Computed values

We ran HSE06 (relaxed in HSE06) on interstitial O in amorphous In-Ga-Zn oxide (In:Ga:Zn = 4:2:3) (mean over sites) (remark: a learned potential made the glass; not checked against measurements, and a related check on crystals missed) and found that its transition level below conduction band (0/-1) is 0.32 eV, its transition level below conduction band (-1/-2) is 1.25 eV, its transition level above valence band (0/-2) is 1.50 eV, its transition level above valence band (0/-1) is 1.95 eV and its transition level above valence band (-1/-2) is 1.02 eV.